Simulation summary

Ag1 La2 Pd1 Sb4 (P-4m2, tetragonal) was studied in r²SCAN+rVV10, where its density of states at the Fermi level equals 0.50 per eV per atom.